DFT results

formula & system & method & remark & result \\
\hline
Si(111), with one H on each top Si atom & etch step (*Si)3SiH + I(g) → (*Si)3Si• + HI(g) (I• taking H), 1.15 nm² cell & r2SCAN+rVV10 & the saddle may be that of another motion & change in the cell's outward dipole (at the transition state, from the surface before the step) -0.05 e Å; Hirshfeld charge of the reacting Si atom (at the transition state) 0.01 e; Hirshfeld charge of the reacting H atom (at the transition state) 0.03 e; Hirshfeld charge of the reacting I atom (at the transition state) -0.01 e \\
Ge(111) surface with each topmost Ge atom bonded to one Cl atom & etch step (*Ge)3GeCl + H2O(g) → (*Ge)2GeCl(OH) + *GeH (H2O breaking the Ge-Ge back bond), 1.25 nm² cell & r2SCAN+rVV10 & - & change in the cell's outward dipole (at the transition state, from the surface before the step) 0.09 e Å; Hirshfeld charge of the reacting O atom (at the transition state) -0.21 e; Hirshfeld charge of the reacting H atom (at the transition state) -0.01 e; change in the cell's outward dipole (with the products adsorbed, from the surface before the step) 0.11 e Å \\
(101)-oriented α-cristobalite SiO$_2$ with 4.9 single surface silanol groups per square nanometer & etch step (*O)2SiF2 + CHF3(g) → (*O)SiF3 + *OCHF2 (CHF3 breaking the Si-O back bond; once the site has reacted with 1 HF), 1.63 nm² cell & r2SCAN+rVV10 & - & change in the cell's outward dipole (with the products adsorbed, from the surface before the step) 0.04 e Å \\
β-Si$_3$N$_4$(10$\bar{1}$0) slab capped with 4.5 NH$_2$/nm² and 4.5 NH/nm² & etch step (*N)3Si(NH2) + HF(g) + HF(g) → (*N)2SiF(NH2) + *NH + HF(g) (HF breaking the Si-N back bond, with a second HF as the proton's relay), 1.32 nm² cell & r2SCAN+rVV10 & the saddle covers only a later part of the step & change in the cell's outward dipole (at the transition state, from the surface before the step) -0.29 e Å \\
(100)-oriented Si$_{0.5}$Ge$_{0.5}$ with a 2×1 surface whose dimer atoms each carry one Cl & etch step Cl2(g) → Cl (on the site's neighbour Ge and the site's own Ge) + Cl (on the site's own Ge), with the surface's Ge-Ge parted (the first reaction of Cl2 near the Ge-Si back bond of (*Ge)(*Si)GeCl2; once the site has reacted with 1 Cl2), at a site with one Ge that starts bonded to Cl at 2.18, Cl at 2.27, Si at 2.44 and Ge at 2.52 Å, 1.22 nm² cell & r2SCAN+rVV10 & includes the strain of a crowded layer; one random arrangement of the alloy & change in the cell's outward dipole (at the transition state, from the surface before the step) -0.03 e Å; Hirshfeld charge of the reacting Ge atom (at the transition state) 0.19 e; change in the cell's outward dipole (with the products adsorbed, from the surface before the step) -0.16 e Å \\
4H-SiC(0001), with one H on each top Si atom & etch step (*C)3SiF + HF(g) → (*C)2SiF2 + *CH (HF breaking the Si-C back bond), 0.98 nm² cell & r2SCAN+rVV10 & on the hexagonally stacked one of this polytype's two terraces & change in the cell's outward dipole (with the products adsorbed, from the surface before the step) -0.03 e Å \\